formula	symmetry	theory	highest principal refractive index at 532 nm
orthorhombic Ti3Pb2Ba2O10	No. 42	r2SCAN with the gap of HSE06, with independent particles	2.48
monoclinic TiHf3Pb4O12	No. 6	r2SCAN with the gap of HSE06, with independent particles	2.44
monoclinic Ta2SnO6	No. 8	r2SCAN with the gap of HSE06, with independent particles	2.38
orthorhombic SnTi4PbBa2O12	No. 25	r2SCAN with the gap of HSE06, with independent particles	2.54